Calculated properties

When the removal of one surface atom as HfBr4(g) on initially clean monoclinic HfO₂(1̄11) with 5.3 HBr per nm² adsorbed (cell area 1.31 nm²) is calculated with RPBE//r2SCAN+rVV10 (remark: not checked against measurements; a rebuilt layer, which a real surface needn't reach; an upper bound), the minimum removal energy over the sites sampled, any ligands coming from the surface is 2.09 eV. We ran r²SCAN on an O atom (bonded to 4 Ga; 3.18 Å from the defect) at an O vacancy (charge +2; the missing O was bonded to 1 In and 2 Ga; nearest metals In at 2.4 Å, Ga at 2.9 Å, In at 3.3 Å, Ga at 3.4 Å and Ga at 3.5 Å) in a-In-Ga-O (cation ratio In:Ga = 1:1) (remark: such values missed their lab check; a learned potential made the glass; includes a lasting rearrangement of the glass) and found that its NQCC C_Q for ¹⁷O is -3.81 MHz and its η (EFG) is 0.25. When a pair made of Al replacing Mg and Ti replacing Mg in rock-salt magnesium oxide (charge +1, spin 1, about C2v symmetry, nucleus: O with 1 Al at 1.96 Å and 5 Mg at 2.10 to 2.25 Å, 4.59 Å from the atom with the most spin, mean of 2 alike) is calculated with HSE06, the principal component of A(¹⁷O) with the smallest absolute value is -0.26 MHz, the intermediate-magnitude principal value of the ¹⁷O hyperfine tensor is -0.28 MHz, the oxygen-17 hyperfine interaction tensor eigenvalue farthest from zero is -0.68 MHz and the core spin-polarisation contribution to A_iso(¹⁷O) is 0.01 MHz. We ran optB88-vdW//rev-vdW-DF2 on the reaction 2 Ni(PF3)4(g) + 3/2 [AlCl3]2(g) + 9/2 H2(g) → Ni2Al3(s) + 8 PF3(g) + 9 HCl(g) (remark: this method missed its lab check, putting depositions too far uphill) and found that its ΔE_rxn (electronic) is 12.35 eV, its reaction free energy at 200 °C with each gas at 1 bar is 5.10 eV, its reaction free energy at 300 °C with each gas at 1 bar is 3.71 eV and its reaction free energy at 400 °C with each gas at 1 bar is 2.34 eV. When a ferroelectric Pca2_1 Hf₀.₅Zr₀.₅O₂(001) film sandwiched between O-terminated RuO₂(100) electrodes under short-circuit conditions (8 cation planes thick, ordered alloy, rutile RuO2 strained to fit the film, abrupt single-domain model, polarization counted from cubic fluorite, with 1/2 N added for each outermost cation at its top interface, polarized toward the top interface) is calculated with PBEsol on r2SCAN+rVV10 geometries (remark: not checked against measurements; an energy is sensitive to spin; the reference film became distorted at an interface; includes any change in the interface's reconstruction), the nitridation energy of the stoichiometric interface (relative to N₂ at 0 K, uncorrected) is 1.24 eV per N added. We ran HSE06 ΔSCF on r2SCAN+rVV10 geometries on a C atom (bonded to 2 H, N and C; one of 2 alike) of intact adsorbed HNEt2 on Al₂O₃(0001) (α phase, clean surface) (adsorbed at a surface density of 0.73 × 10¹⁴ per cm²) and found that its C 1s core-level binding energy (CLBE, from the surface's pre-adsorption vacuum level, aligned to one measured peak) is 291.59 eV. When CH adsorbed on Al/Sc-terminated Al3Sc(111) precovered with 12.1 N per nm² (1.16 nm² cell) is calculated with RPBE//rev-vdW-DF2 (remark: the same calculation in rev-vdW-DF2 missed its lab check on clean surfaces; the surface itself rearranges; the layer rearranges into a higher form than its reference, and a lower one may exist; the layer has a lower arrangement that the search missed; may include a further rebuilding of the surface), the formation energy w.r.t. CH₄(g) + H₂(g) is 0.28 eV and the change in adsorbate binding energy from the clean surface (positive = weakened, negative = strengthened) is -1.45 eV. When the reaction CH3CH(CH3)NCCH3* → CH3CH(CH2)NCCH3* + H* on Co/Si-terminated CoSi2(110) is calculated with rev-vdW-DF2 (remark: this method missed its lab check), the activation energy (Ea) relative to the adsorbed reactant state is 0.86 eV. When oxygen vacancy (V_O) in amorphous indium gallium zinc oxide with In:Ga:Zn = 5:1:3 (Δμ = 0 relative to ½O₂, EF = CBM, sample 2 with 168 atoms) is calculated with DD-PBE0 (remark: a learned potential made the glass; not checked against measurements), the site-minimum formation energy, charge +2 is 1.79 eV. We ran B3LYP-D4/C-PCM with 12 explicit outer waters on [Ce(C₂O₄)(H₂O)₇]⁺(aq) (capped square antiprismatic, doublet, ligand bound by 2 carboxyl O; ligand, in any protonation state: oxalate) and found that its average distance from cerium to the coordinated carboxyl oxygen is 2.518 angstrom, its mean Ce–O(water) bond distance is 2.652 angstrom, its H-bond count with outer waters (solute as donor) is 14 and its number of hydrogen bonds accepted from outer-sphere water molecules is 10. When Cl on O's site next to Mg on Zr's site in monoclinic ZrO2 (P21/c) (charge -2, spin 1/2, on the O site with 3 Zr at a mean 2.09 Å, about C1 symmetry, nucleus: Zr with 7 O at 2.05 to 2.29 Å, 3.29 Å from the atom with the most spin) is calculated with HSE06 (remark: hardly checked against measurements for such a metal; the orbital term is left out, and may be large; the isotropic part lacks core polarization), the ⁹¹Zr anisotropic hyperfine coupling constant b (A∥ = a + 2b) is -1.09 MHz. When the reaction Cu(P(CH3)3)(Cp)* → Cu(cyclo[CCHCHCHCH])(P(CH3)3)* + H* on Al/Cu-terminated η2-CuAl(001) (axes b < c < a) is calculated with rev-vdW-DF2 (remark: this method missed its lab check), the activation energy (Ea) relative to the adsorbed reactant state is 1.10 eV and the Ea,app (from the gas-phase reactant) is -0.82 eV. We ran r2SCAN-D4//ωB97X-D3(BJ) on the gas-phase dissociative ionization e⁻ + Ga(NMe2)2 → Ga(NMe2) + NMe2⁺ (rearranged) + 2 e⁻ (remark: not checked against measurements) and found that its Eth (thermochemical, 0 K) is 7.03 eV. We ran r2SCAN+rVV10 on an antiparallel bilayer of CdI₂-type CaCl₂ sliding from AbC AcB to AbC BaC stacking (atomic planes listed from the bottom, A/B/C for anions and a/b/c for cations) (remark: not checked against measurements) and found that its line energy of a shear domain wall in the Frenkel-Kontorova model is 0.459 eV/nm, its tensile domain wall energy (Frenkel-Kontorova model) is 0.720 eV/nm and its Frenkel–Kontorova width of a tensile-type domain wall is 4.51 nm. We ran RPBE on rescaled rev-vdW-DF2 geometries on Pd_Rh in Rh(111) (site depth 4.3 Å) (remark: the same calculation in rev-vdW-DF2 missed its lab check on pure metals) and found that its substitution energy E_sub (Pd on the Rh site, elemental solid reference states) is 0.31 eV. When the Si-Si bond-cleavage reaction of SiF₃-SiH₂PH₂ with OH⁻ in aqueous medium (P-doped Si cluster model) (1 M etchant, 3 more waters treated explicitly, associative channel, distinct from the lowest-lying path found) is calculated with PBE0-D3(BJ)/SMD//B3LYP-D4 (remark: this method missed its lab check; rough, as a constrained structure stands in for a saddle), the ΔG‡ at 25 °C (maximum rise in G from the reactants or any prior minimum) is 67.3 kJ/mol.